DFT results

Ru<sub>2</sub>Mo<sub>2</sub>V<sub>3</sub>TiN<sub>4</sub> (space group C2) by optPBE-vdW → density of states within about 0.4 eV of the Fermi energy 0.723 states/eV per atom, ΔE<sub>mix</sub> vs. Imm2 Ti<sub>2</sub>MoRuN<sub>2</sub> and Imm2 V<sub>2</sub>MoRuN<sub>2</sub> 7.425 meV atom⁻¹